First-principles data

Σ11 (332)/[1-10] symmetrical tilt grain boundary in fcc iridium by DFT-r2SCAN -> smallest distance between two Ir atoms 2.52 angstrom